Calculated properties

CsBr in R3m; WC (remark: doubtful: it includes the strain energy of another functional's geometry); ΔE relative to the CsCl-type structure: 12.96 meV per atom